Compound; Symmetry; System; Functional; Remark; Result; experiment
BGaN2; #156; -; r²SCAN; -; hole mass (harmonic mean over directions) 0.694 m_e; -
BeNa2O4Si; #7; -; GGA-PBEsol; doubtful; hole mass (harmonic mean over directions) 3.264 m_e; -
AlInO3; #161; -; PBE+D3; -; hole mass (harmonic mean over directions) 2.694 m_e; -
Ge2MgN4Sn; #8; +1.2% biaxial strain in the (001) plane; GGA-PBEsol; doubtful; hole mass (harmonic mean over directions) 0.860 m_e; -
ordered Sc0.625In0.375N; #25; +1.6% uniaxial strain along [010]; GGA-PBE; doubtful; hole mass (harmonic mean over directions) 0.610 m_e; -
KLiTa2O6; Pmm2; +1.6% uniaxial strain along [010], other dimensions held; GGA-PBE; doubtful; hole mass (harmonic mean over directions) 1.711 m_e; -
paraelectric SbSI; Pnma; -; LDA; doubtful; hole mass (harmonic mean over directions) 0.477 m_e; -
NaO3Cl; P21/m; -; GGA-PBEsol; doubtful; hole mass (harmonic mean over directions) 2.884 m_e; -
Al2O3 (alumina); #148; -; GGA-PBEsol; -; hole mass (harmonic mean over directions) 1.843 m_e; -
O5TaV; #11; at 3 GPa; GGA-PBEsol; -; hole mass (harmonic mean over directions) 2.496 m_e; -
GeBi3SbTe7; P3m1; -; GLLB-SC; -; hole mass (harmonic mean over directions) 0.110 m_e; -
Janus SnSSe; P3m1; +1.5% biaxial strain in the (0001) plane; LDA (VWN); doubtful; hole mass (harmonic mean over directions) 0.570 m_e; -
Hf2Sn2SeS7; P1; -; GGA-PBEsol; doubtful: the gap is so narrow that the bands may be inverted; hole mass (harmonic mean over directions) 0.455 m_e; -
β-Si3N4; P63/m; +0.5% biaxial strain in the (10-10) plane; GGA-PBEsol; -; "hole mass (harmonic mean over directions) 1.003 m_e; energy relative to the unstrained cell 0.597 meV/atom; mean in-plane stress, positive in tension 2.295 GPa"; -
ZnTe (zinc telluride); #186; -; GLLB-SC; -; hole mass (harmonic mean over directions) 0.236 m_e; ZnTe (zinc blende, F-43m): hole mass = 0.6 m_e (single value)
InO6Sr2Ta; #123; -; AM05; -; hole mass (harmonic mean over directions) 0.638 m_e; -
O2SnZn; #99; -; LDA+U; -; hole mass (harmonic mean over directions) 1.352 m_e; -
YTaO4; Pbcn; -; GGA-PBE; -; hole mass (harmonic mean over directions) 3.163 m_e; -
Hf2O6Zr; #164; on the lattice of Hf2TiO6; GGA-PBEsol; -; hole mass (harmonic mean over directions) 0.698 m_e; -
AuCl6Na2Y; #225; at 6 GPa; GLLB-SC; -; hole mass (harmonic mean over directions) 0.698 m_e; -
Pb2HfTiO6; Fm-3m; +1.2% uniaxial strain along [110]; GGA-PBEsol; doubtful; hole mass (harmonic mean over directions) 0.440 m_e; -
SnC (tin carbide); #160; +1.5% biaxial strain in the (0001) plane; r²SCAN; -; hole mass (harmonic mean over directions) 0.158 m_e; -
Ba2O6PbZr; #225; -1.5% biaxial strain in the (111) plane; GGA-PBE; -; hole mass (harmonic mean over directions) 1.252 m_e; -
Cd5MgS5Se; P31m; -; GGA-PBEsol; -; "hole mass (harmonic mean over directions) 0.382 m_e; shear modulus (Hill average) 16.82 GPa; Young's modulus (Hill average) 46.05 GPa; elastic constant C11 82.16 GPa; elastic constant C12 49.79 GPa"; -
AsKMg; #129; on the lattice of KMgSb; r²SCAN; doubtful; hole mass (harmonic mean over directions) 0.889 m_e; -
AgCuBr2; P3m1; +1.5% biaxial strain in the (0001) plane; optB88-vdW; -; hole mass (harmonic mean over directions) 0.707 m_e; -
Nb2O7Pb2 pyrochlore; -; -; GGA-PBEsol; -; hole mass (harmonic mean over directions) 1.724 m_e; -
C3Si2Ti; #156; -2.25% biaxial strain in the (0001) plane; GGA-PBEsol; -; hole mass (harmonic mean over directions) 0.833 m_e; -
wurtzite-stannite Cu2MgSe4Si; -; -1.5% uniaxial strain along [100]; GGA-PBEsol; -; "hole mass (harmonic mean over directions) 0.373 m_e; energy relative to the unstrained cell 1.045 meV/atom; uniaxial stress, positive in tension -0.992 GPa"; -
Zr3N4 (zirconium(IV) nitride); #227; -; GLLB-SC; -; hole mass (harmonic mean over directions) 0.781 m_e; -
ordered Sn0.25Si0.75O2; #42; at 3 GPa; WC; doubtful; hole mass (harmonic mean over directions) 1.892 m_e; -
HfO8TiZr2; #121; -; GGA-PBEsol; -; hole mass (harmonic mean over directions) 1.579 m_e; -